DFT results

[r2SCAN] trigonal SrEuAg2As2 (P-3m1, #164): net magnetic moment = 1.17 μB/atom
[r2SCAN+U shifted to the HSE06 gap] monoclinic Ca2CoO4 (P21/c, #14): refractive index at 589 nm (along c) = 2.12, refractive index at 589 nm (perpendicular to the bc plane) = 2.23, refractive index at 589 nm (along b) = 2.27
[r2SCAN] hexagonal Mo4InAlC2 (P-6m2, #187): wavelength (dip in reflectance) = 520 nm, reflectance (dip in reflectance) = 39 %
[r2SCAN] hexagonal Y3Mg3Rh2Ir (P-62m, #189): mean Bader charge (Y) = 1.59 e, mean Bader charge (Mg) = 1.43 e, mean Bader charge (Rh) = -2.70 e, mean Bader charge (Ir) = -3.66 e
[r2SCAN] monoclinic BaCu2F8 (C2, #5): gap slope with pressure = -125 meV/GPa, calculated gap slope with log volume = 3.64 eV, calculated least direct gap slope with log volume = 3.47 eV, hydrostatic bulk modulus = 29.2 GPa
[r2SCAN] monoclinic CuNpSe2 (P21/c, #14): field gradient Vzz (Cu) = 1.58 ×10²¹ V/m², field gradient's asymmetry (Cu) = 0.21, quadrupole coupling size (Cu) = 8.40 MHz, highest NQR line (Cu) = 4.23 MHz
[r2SCAN+rVV10] triclinic AsTe (P-1, #2): elastic constant (C11) = 43.0 GPa, elastic constant (C12) = 18.7 GPa, elastic constant (C13) = 15.9 GPa, elastic constant (C22) = 24.0 GPa, elastic constant (C23) = 3.7 GPa, elastic constant (C33) = 43.5 GPa
[r2SCAN] SrGaOsO5 (C2/c): volume = 13.1 Å³/atom